{"formula": "ZnSeO4·H2O", "sg": "C2/c", "case": "(111) surface, ending in H over H, O, O and O", "xc": "r²SCAN", "filled surface-state level above Ev [eV]": 0.27, "average surface stress (fxx + fyy)/2 (positive in tension) [N/m]": 0.6}
{"formula": "baddeleyite-type HfO2", "case": "tin–strontium defect pair (Sn_Hf–Sr_Hf)", "xc": "HSE", "total magnetisation (charge state -2) [μB]": 0}